YCu4Al8 (I4/mmm): theory against experiment

### Lattice constant a
| source | value | notes |
|---|---|---|
| DFT-PBEsol | 8.731 Å | calculated |
| DFT-r2SCAN | 8.741 Å | calculated |
| DFT-PBE | 8.806 Å | calculated |
| lab | 8.748 Å | Mn12Th type |
| lab | 8.72 Å | CeMn4Al8 type |

### Lattice constant c
| source | value | notes |
|---|---|---|
| DFT-PBEsol | 5.09 Å | calculated |
| DFT-PBE | 5.139 Å | calculated |
| DFT-r2SCAN | 5.09 Å | calculated |
| lab | 5.146 Å | Mn12Th type |
| lab | 5.16 Å | CeMn4Al8 type |